Computed values

AM05 predicts that NaH (Fm-3m) (-0.5% biaxial strain in the (001) plane) has a relative permittivity ε_r (electronic contribution, averaged over directions) of 3.217, a static refractive index n(0) averaged over directions of 1.794 and a double refraction (n_e − n_o) of 0.004. Experiment gives unstrained NaH (Fm-3m) a refractive index of 1.47 (at 589 nm, 298 K).

GFN1-xTB (tight binding) predicts that NbW3SSe7 (P3m1, #156) (+2% [1-100] uniaxial strain) has an average volume per atom of 19 Å³ per atom.

GLLB-SC gives CsAu3O2 (P-3m1) (on the lattice of CsAg3O2) an electron effective mass of 2.65 m₀.

hybrid DFT (HSE06) predicts that YGaO3 (P3m1) has a computed direct band gap of 2.665 eV.